Computed values

HSE12 predicts that a 2D slab of ordered W0.2Mo0.8S0.8Se1.2 [Cm, monoclinic] (thickness 1 layer) has a computed E_g (direct) of 2.188 eV and a directionally averaged hole effective mass (harmonic mean) of 0.472 m₀. HSE12 gives the AlGaSe4Sr(101) surface [P4/nbm, tetragonal] (thickness t = 7.2 Å) a computed E_g (direct) of 3.225 eV. GW (G0W0 from r²SCAN) gives a 2D slab of ordered W0.5Mo0.5STe [Pm, monoclinic] (thickness 1 layer) a computed E_g (direct) of 2.179 eV. HISS predicts that the (100) surface of CdZnO2 [Pna21] (5.9 Å film) has a computed E_g (direct) of 2.879 eV.